With ωB97X-D3(BJ), we obtain for gaseous S(OtBu)2 (name: bis(tert-butoxo)sulfur) a charge on the S atom from Hirshfeld population analysis (HPA) of 0.13 e and a Hirshfeld charge on each tert-butoxo ligand of -0.07 e.
With r2SCAN+rVV10, we obtain for the reaction H2O(g) → O(surface) + H2(g) on Si0.5Ge0.5(100) p(2×2) buckled-dimer surface with 9.8 O atoms nm⁻² adsorbed on the initially clean surface (1.23 nm^2 surface supercell) (remark: this method missed its lab check on metals; a rebuilt layer, which a real surface needn't reach; one random arrangement of the alloy) an avg. reaction energy, zero to current coverage of -1.72 eV.
Calculations on the band of the C-H stretch of CH bonded to two C and Ru (5 modes per cell) at the reacting site after the step N-H* + RuCp2 → N-Ru(C5H5)* + CpH on β-Si3N4(0001) with 6.0 NH2/nm² and 6.0 NH/nm² (supercell cross-section 1.5 nm²) with r2SCAN+rVV10 (remark: the product may have lower forms) yield a d_avg of the bonds involved in the stretching mode of 1.082 Å and a k∥ (Cartesian, interatomic, along the bond) of 33.5 eV/Å².
With RPBE at r2SCAN's lattice, we obtain for the (Si_Hf + N_O) complex in ordered Hf0.5Zr0.5O2 in Pc, No. 7 (polar orthorhombic phase, Hf and Zr in alternate (001) planes, charge +3, at a 3-fold site of O, C1 symmetry, local vibrational mode: the highest of 2) (remark: its lab check passed, but had no case like this) a vibrational frequency in the harmonic approximation of 929 cm-1.
With r2SCAN on HSE06 geometries, we obtain for the (F_O + F_O) complex in sinoite (disilicon dinitride oxide) (charge -1, spin 1/2, about Cs symmetry, nucleus: Si with 3 N at 1.77 to 1.80 Å and 2 F at 1.89 to 1.91 Å, with the most spin, mean of 2 alike) (remark: this charge is never the stable one; the isotropic part lacks core polarization) a ²⁹Si isotropic hf coupling (Axx + Ayy + Azz)/3 of -297 MHz and an axial component b of the ²⁹Si hyperfine tensor (A∥ = a + 2b) of -24.4 MHz.
Calculations on an O atom (bonded to 3 In; 3.77 Å from the defect) at an O vacancy (charge +2; the missing O was bonded to 3 In; nearest metals In at 1.9 Å, In at 2.2 Å, In at 2.5 Å, In at 3.0 Å and In at 3.2 Å) in amorphous In-Zn mixed oxide with a molar In-to-Zn ratio of 2:1 with DFT-r2SCAN (remark: not checked against measurements; a learned potential made the glass; without the cell's charged background, about 0.2 eV higher per unit of positive charge; with the core hole its sign may differ) yield an O 1s binding energy shift without final-state effects, relative to the O average in the defect-free film of -0.02 eV and an initial-state O 1s core-level binding energy shift relative to the same atom in the defect-free structure of -0.15 eV.
With optB86b-vdW on r2SCAN geometries, we obtain for In dissolved in Ru2Al3 in I4/mmm, No. 139 (rich limits from the elemental reference phases or the onset of spontaneous vacancy formation, neglecting secondary compound phases) (remark: the same calculation in r2SCAN missed its lab check; this route is in doubt) an equilibrium activation energy for diffusion by the Ru vacancy mechanism, relative to its most stable site (Ru-rich limit) of 7.23 eV, an equilibrium Ea for Al-vacancy-assisted diffusion from the ground-state site, Ru-rich of 2.93 eV, an equilibrium Ea for Ru-vacancy-assisted diffusion from the ground-state site, Al-rich of 3.59 eV and an equilibrium activation energy for diffusion by the Al vacancy mechanism, relative to its most stable site (Al-rich limit) of 4.87 eV.
Calculations on an O atom (bonded to 2 In and 1 Ga; 3.78 Å from the defect) at an O vacancy (charge 0; the missing O was bonded to 3 In and 1 Ga; nearest metals In at 1.7 Å, In at 2.0 Å, Ga at 2.4 Å, In at 2.7 Å and In at 3.6 Å) in amorphous In-Ga mixed oxide with a molar In-to-Ga ratio of 3:1 with DFT-r2SCAN (remark: not checked against measurements; a learned potential made the glass; with the core hole its sign may differ) yield an O 1s binding energy shift without final-state effects, relative to the O average in the defect-free film of -0.11 eV and an initial-state O 1s core-level binding energy shift relative to the same atom in the defect-free structure of 0.03 eV.